Computed values

- (111) face of bare aluminum, ordered monolayer of the thiol C8H18S (R-SH → RS* + ½ H2, R = octyl), molecules packed at 4.84 per nm², 1 to a cell: optB88-vdW on rev-vdW-DF2 geometries (remark: not checked against measurements; noisy by about 0.05 eV) work function of the unfunctionalized surface 4.26 eV
- bare Ir(111), ordered monolayer of the phosphonic acid C18H39O3P (R-PO(OH)2 → RPO3H* + ½ H2, R = octadecyl), 4.49 molecules per nm², 2 per cell: r²SCAN+rVV10 on rev-vdW-DF2 geometries (remark: not checked against measurements) work function of the unfunctionalized surface 5.64 eV
- bare Cu(110), ordered monolayer of the amine C8H19N (R-NH2 → RNH2*, R = octyl), 3.72 molecules per nm², 1 per cell: BEEF-vdW on rev-vdW-DF2 geometries (remark: not checked against measurements) work function of the unfunctionalized surface 4.66 eV